Simulation summary

compound	case	theory	remark	result
Si(OEt)4 adsorbed on fluorinated β-Ga2O3(010), with 2.9 terminal F and 8.7 bridging F per nm²	coverage 0.73 × 10¹⁴ cm⁻², molecular state	RPBE-D3//r2SCAN+rVV10	not checked against measurements; the surface is metastable, as it has a lower form	adsorption energy (negative if bound) -1.47 eV
Ni(acac)2 adsorbed on Al/Ni-terminated NiAl(110) precovered with 1.2 acac per nm²	1.64 nm² cell, acac: acetylacetonate	rev-vdW-DF2	this method missed its lab check on clean surfaces	adsorption energy (negative if bound) -2.22 eV; change in adsorption energy from the clean surface (positive if weaker) -0.45 eV
HfCp2Me2 adsorbed on bare Ru(0001)	coverage 0.99 × 10¹⁴ cm⁻², molecular state	rev-vdW-DF2	the same calculation in r2SCAN+rVV10 missed its lab check; partly dissociated, with a bond stretched by over 18%	adsorption energy (negative if bound) -2.59 eV
SiHMe3 adsorbed on α-cristobalite SiO2(101) with 4.9 F per nm²	coverage 0.61 × 10¹⁴ cm⁻², molecular state	ωB97M-V//r2SCAN+rVV10	not checked against measurements	adsorption energy (negative if bound) -0.42 eV
SiH3Cl on Si-terminated tetragonal MoSi2(112) with 8.1 preadsorbed Cl atoms per nm²	slab cell with a surface area of 1.24 nm²	RPBE//rev-vdW-DF2	the same calculation in rev-vdW-DF2 missed its lab check on clean surfaces; the surface itself rearranges; the layer has a lower arrangement that the search missed; may include a further rebuilding of the surface	adsorption energy (negative if bound) 0.28 eV; change in adsorption energy from the clean surface (positive if weaker) 0.14 eV
Ti(N(CH3)2)2Cl2 adsorbed on Si-terminated C54-TiSi2(111) precovered with 8.8 Si per nm²	slab cell with a surface area of 1.36 nm²	optB88-vdW//rev-vdW-DF2	the same calculation in rev-vdW-DF2 missed its lab check on clean surfaces	adsorption energy (negative if bound) -0.96 eV
Ti(OiPr)4 adsorbed on bare wurtzite ZnO(10-10)	coverage 0.54 × 10¹⁴ cm⁻², molecular state	rev-vdW-DF2//r2SCAN+rVV10	not checked against measurements	adsorption energy (negative if bound) -3.00 eV
MgCp2 adsorbed on 4H-SiC(0001), with one H on each top Si atom	coverage 1.02 × 10¹⁴ cm⁻², molecular state	rev-vdW-DF2//r2SCAN+rVV10	not checked against measurements	adsorption energy (negative if bound) -0.35 eV
PH3 on a-Si3N4 with 4.3 F and 4.3 NH per nm²	coverage 0.86 × 10¹⁴ cm⁻², molecular state	r2SCAN+rVV10	not checked against measurements; one small patch, and a learned potential made the glass; the surface is metastable, as it has a lower form	adsorption energy (negative if bound) -0.35 eV
CoCp(CO)2 adsorbed on GaN(0001), with NH2 on three in four of the top Ga atoms and NH3 on the rest	coverage 0.95 per nm², intact	r2SCAN+rVV10	not checked against measurements; the slab has an unscreened polarization field	adsorption energy (negative if bound) -0.63 eV
adsorption system of SF6 on hydroxylated Y2O3(111) (bixbyite), 3.1 bridging OH nm^-2	coverage 0.52 × 10¹⁴ cm⁻², molecular state	RPBE-D3//r2SCAN+rVV10	not checked against measurements; at best metastable, as a reacted form is lower in r2SCAN+rVV10	adsorption energy (negative if bound) -0.27 eV
SiH3CH3 adsorbed on Co/Si-terminated CoSi(100) precovered with 1.3 iPr-amd per nm²	1.56 nm² cell, iPr-amd: N,N'-diisopropylacetamidinate	r2SCAN+rVV10//rev-vdW-DF2	the same calculation in rev-vdW-DF2 missed its lab check on clean surfaces; it may split as it lands; the slab's lower magnetic state isn't used	adsorption energy (negative if bound) -1.39 eV
SiH2(NHtBu)2 adsorbed on hydroxylated rutile SnO2(110), with 4.7 terminal OH and 4.7 bridging OH per nm²	coverage 0.58 per nm², intact	RPBE-D3//r2SCAN+rVV10	not checked against measurements; depends on the slab's thickness; at best metastable, as a reacted form is lower in r2SCAN+rVV10	adsorption energy (negative if bound) -0.82 eV
Ta(NMe2)5 adsorbed on chlorinated monoclinic HfO2(-111), with 2.3 terminal Cl and 6.9 bridging Cl per nm²	coverage 0.76 × 10¹⁴ cm⁻², molecular state	rev-vdW-DF2//r2SCAN+rVV10	not checked against measurements	adsorption energy (negative if bound) -0.65 eV
EtSH adsorbed on AlN(0001), with three F for every four top Al atoms	coverage 1.00 × 10¹⁴ cm⁻², molecular state	r2SCAN+rVV10	not checked against measurements; the slab has an unscreened polarization field; a bond of the surface opens	adsorption energy (negative if bound) -2.14 eV
CF4 on clean Pd(111)	coverage 0.95 × 10¹⁴ cm⁻², molecular state	vdW-DF2	the same calculation in r2SCAN+rVV10 missed its lab check	adsorption energy (negative if bound) -0.18 eV
Al(CH3CH(CH2)CH3)3 adsorbed on Al-terminated RuAl(100) precovered with 1.9 Me-amd per nm²	1.61 nm² cell, Me-amd: N,N'-dimethylacetamidinate	rev-vdW-DF2	this method missed its lab check on clean surfaces	adsorption energy (negative if bound) -1.35 eV; change in adsorption energy from the clean surface (positive if weaker) 0.33 eV
cyclo[CH2CH2CH2CHCH] adsorbed on Mo/N-terminated β-Mo2N(001)	-	r2SCAN+rVV10//rev-vdW-DF2	the same calculation in rev-vdW-DF2 missed its lab check	adsorption energy (negative if bound) -1.90 eV; formation energy (against CH4(g) and H2(g)) 3.52 eV
Ni(CO)4 adsorbed on Ni/Si-terminated NiSi(111) precovered with 7.8 Ni per nm²	1.16 nm² cell	optB88-vdW//rev-vdW-DF2	the same calculation in rev-vdW-DF2 missed its lab check on clean surfaces; an adsorbed state may be short-lived; it may split as it lands	adsorption energy (negative if bound) -2.58 eV
Al(CH3)2Cl* on Al/Sc-terminated Al3Sc(111) with Sc* preadsorbed at 10.3 nm⁻²	slab cell with a surface area of 1.16 nm²	RPBE//rev-vdW-DF2	the same calculation in rev-vdW-DF2 missed its lab check on clean surfaces; the surface itself rearranges; the program warned about an electronic state; an adsorbed state may be short-lived; it may split as it lands	adsorption energy (negative if bound) -2.32 eV
CH3OH* on O-precovered Mo(110), 8.0 O nm⁻²	slab cell with a surface area of 1.12 nm²	RPBE//rev-vdW-DF2	the same calculation in rev-vdW-DF2 missed its lab check on clean surfaces	adsorption energy (negative if bound) -0.20 eV; change in adsorption energy from the clean surface (positive if weaker) 0.07 eV
surface-bound CH3C(CH3)NH on aluminum-terminated Ni2Al3(10-11)	-	r2SCAN+rVV10//rev-vdW-DF2	the same calculation in rev-vdW-DF2 missed its lab check	adsorption energy (negative if bound) -2.40 eV; formation energy (against CH4(g), NH3(g) and H2(g)) 1.12 eV
Rh(CH2CHCH2)(CO)2 adsorbed on Rh(100)	-	r2SCAN+rVV10//rev-vdW-DF2	the same calculation in rev-vdW-DF2 missed its lab check	adsorption energy (negative if bound) -4.36 eV; formation energy (against Rh(s), CH4(g), H2O(g) and H2(g)) 4.25 eV
SiHCl3 adsorbed on Si-terminated NiSi2(111) precovered with 7.8 CO per nm²	1.15 nm² cell	RPBE//rev-vdW-DF2	the same calculation in rev-vdW-DF2 missed its lab check on clean surfaces; the surface itself rearranges; the layer rearranges into a lower form than its reference; the layer is metastable	adsorption energy (negative if bound) 0.19 eV; change in adsorption energy from the clean surface (positive if weaker) -0.04 eV
SiHCl3 on bare C-type (bixbyite) In2O3(111)	coverage 0.56 × 10¹⁴ cm⁻², molecular state	HSE06-D3//r2SCAN+rVV10	not checked against measurements; at best metastable, as a reacted form is lower in r2SCAN+rVV10	adsorption energy (negative if bound) -1.55 eV
ZrCp(NMe2)3 adsorbed on W(110), with half a layer of O in threefold hollows (2×1)	coverage 0.88 × 10¹⁴ cm⁻², molecular state	r2SCAN+rVV10	not checked against measurements; at best metastable, as a reacted form is lower in r2SCAN+rVV10	adsorption energy (negative if bound) -1.96 eV
adsorption of NH2 on GaAs(100)-(2×2) with As–As dimers, each bonded to one H	coverage 0.78 × 10¹⁴ cm⁻², molecular state	rev-vdW-DF2//r2SCAN+rVV10	not checked against measurements; a self-trapped state could be lower; the gap nearly closes, so it's sensitive to the cell and method; at best metastable, as a reacted form is lower in r2SCAN+rVV10	adsorption energy (negative if bound) -1.45 eV
CF3COOH adsorbed on bare monoclinic ZrO2(-111)	coverage 0.75 per nm², intact	RPBE-D3//r2SCAN+rVV10	not checked against measurements; at best metastable, as a reacted form is lower in r2SCAN+rVV10; a bond of the surface opens	adsorption energy (negative if bound) -1.39 eV
cyclo[CH(CH3)CH2CH2CH2CH2] adsorbed on Ir(100)	-	RPBE//rev-vdW-DF2	the same calculation in rev-vdW-DF2 missed its lab check	adsorption energy (negative if bound) 0.29 eV; formation energy (against CH4(g) and H2(g)) 5.14 eV
HBr on freestanding 1L-MoSe2	coverage 0.66 × 10¹⁴ cm⁻², molecular state	r2SCAN+rVV10	not checked against measurements	adsorption energy (negative if bound) -0.18 eV
atomic Cl adsorbed on Si-terminated CoSi2(111) precovered with 1.3 iPr-amd per nm²	1.49 nm² cell, iPr-amd: N,N'-diisopropylacetamidinate	rev-vdW-DF2	this method missed its lab check on clean surfaces	adsorption energy (negative if bound) -3.39 eV
SiCl4 adsorbed on Si-terminated TaSi2(10-12) precovered with 6.5 CH3 per nm²	1.53 nm² cell	r2SCAN+rVV10//rev-vdW-DF2	the same calculation in rev-vdW-DF2 missed its lab check on clean surfaces; the surface itself rearranges	adsorption energy (negative if bound) -0.38 eV; change in adsorption energy from the clean surface (positive if weaker) 0.04 eV